Calculated properties

Calculations on a neutral Si antisite on the Ge site (next to 3 C and 1 Si) in trigonal C1 Ge2 Si1 [#156] (36-atom supercell, elemental reference states) with PET-OMat-S (machine-learned potential) yield a formation energy of -0.38 eV.

With HSE06, we obtain for the Cd1 Te1 (110) surface (9.1 Å thick film) a computed smallest direct gap of 2.315 eV. Experimentally, bulk Cd1 Te1 (F-43m) has a band gap of 1.5 eV (bulk).

With PBE, we obtain for the tetragonal Fe1 Li1 P1 (100) surface [#129] (5.5 Å thick film) (remark: doubtful) a work function of 4.27 eV.

With vdW-DF-cx, we obtain for Al substituting for Hf in tetragonal Hf1 O4 Zr1 [#119] (1 in every 5 substituted) a net spin moment of the cell of 1 μB and a largest spin moment on one atom of 0.202 μB.

Calculations on MgCdS2 [R-3m] with r2SCAN yield a lattice constant a of 3.773 Å and a lattice constant c of 18.51 Å.

With PBE, we obtain for a neutral missing Ag atom (site 3 of 3) in monoclinic Ag2 Mg1 [#12] (36-atom supercell) a mean outward shift of the defect site's first shell of neighbours of -0.036 Å and a largest shift of a host atom of 0.098 Å.

With LDA, we obtain for ZrTaC2 [R-3m] (remark: doubtful: it includes the strain energy of another functional's geometry) a formation energy of -0.91 eV per atom.

Calculations on a neutral missing C atom (site 2 of 3) in monoclinic C5 Ti3 W3 [#8] (33-atom supercell) with LDA yield a density of states within about 0.4 eV of the Fermi level of 0.371 states/eV per atom.

With PBE, we obtain for Zr substituting for Ti in tetragonal Co1 Ga5 Ti1 [#123] (1 in every 4 substituted) a substitution energy of -0.58 eV.

Calculations on the rhombohedral O3 Rh2 (0001) surface [#167] (7.0 Å thick film) with HSE06 (remark: doubtful: the step to a band edge, which was taken from another method's bands, may not hold here) yield an electron affinity of 4.26 eV.

Calculations on KYC4 [C2/m] with LDA yield a mean electron effective mass of 0.75 electron masses.

Calculations on a neutral missing Mg atom (site 1 of 2) in tetragonal Mg2 N4 Si1 Sn1 [#82] (32-atom supercell) with SCAN yield a net spin moment of the cell of 2 μB and a largest spin moment on one atom of 0.368 μB.

Calculations on ZrWC [P3m1] with PBEsol (remark: without LO-TO splitting) yield a highest zone-center phonon frequency of 632 cm⁻¹.

With HSE06@PBE, we obtain for the trigonal Al3 As1 P2 (11-20) surface [#156] (9.8 Å thick film) an electron affinity of 4.44 eV.

With PBEsol, we obtain for the MnP-type NiSi (001) surface (11.0 Å thick film) a work function of 4.47 eV. In the lab, NiSi (Pnma) shows a work function of 4.84 eV (approximate value).

Calculations on Co substituting for Si (next to 2 Ge and 2 Si) in orthorhombic C1 Ge1 Si2 [#25] (1 in every 16 substituted) with GFN1-xTB (tight binding) yield a density of states within about 0.4 eV of the Fermi level of 0.223 states/eV per atom.

Calculations on the (110) surface of PtNi3 [C2/m] (8.8 Å film) with r2SCAN yield a computed band gap of 0.00 eV.

With PBEsol, we obtain for Al substituting for Sn in tetragonal O6 Ru1 Sn1 Sr2 [#87] (1 in every 4 substituted) a lattice constant a of 5.536 Å, a lattice constant c of 8.018 Å, a mean distance from the doped site to its 6 nearest neighbours of 1.952 Å and a change in volume per atom of -2.633 %.

Calculations on the trigonal Ag1 Au3 In1 (11-20) surface [#156] (4.6 Å thick film) with PBE yield a surface energy of 0.64 J/m².

Calculations on the trigonal Cd1 H2 Sn1 Sr1 (11-20) surface [#156] (14.2 Å thick film) with LDA (remark: doubtful: it includes the strain energy of another functional's geometry) yield a surface energy of 0.71 J/m².

Calculations on a neutral N self-interstitial in hexagonal Hf1 N2 Ta1 [#187] (36-atom supercell) with r2SCAN yield a density of states within about 0.4 eV of the Fermi level of 0.288 states/eV per atom.

With SevenNet-0 (machine-learned potential), we obtain for the tetragonal Ba1 Mg2 Pb2 (100) surface [#129] (4.9 Å thick film) a surface energy of 0.40 J/m².

Calculations on monoclinic Ba3 O10 Pb1 S2 [#8] with PBE yield a hole mass (harmonic mean over directions) of 2.389 m_e and an energy of mixing from Pb2SO5 and Ba2SO5 in the C2/m structure of -50.72 meV/atom.

With PBE, we obtain for Zn substituting for Ga in A15 V3Ga [#223] (1 in every 8 substituted) a lattice constant a of 4.784 Å, a mean distance from the doped site to its 12 nearest neighbours of 2.687 Å and a change in volume per atom of -0.144 %.